Within r2SCAN+U, La2WO6 (space group P-3, no. 147) is found to have a mean surface energy of the equilibrium shape of 0.79 J/m², a share of the equilibrium shape on its main form of face of 64 %, a flatness of the equilibrium shape of 1.11, an elongation of the equilibrium shape of 1, a sphericity of the equilibrium shape of 0.90 and a formation energy of a 5 nm particle of -3.185 eV per atom.

Within r2SCAN meta-GGA, Ti6Sn2B (space group Fm-3m, no. 225) (face: (1 0 0)) is found to have a mean surface energy of the equilibrium shape of 1.57 J/m², a flatness of the equilibrium shape of 1, an elongation of the equilibrium shape of 1, a sphericity of the equilibrium shape of 0.91, a formation energy of a 5 nm particle of -0.214 eV per atom and a share of the equilibrium shape on {100} of 20 %.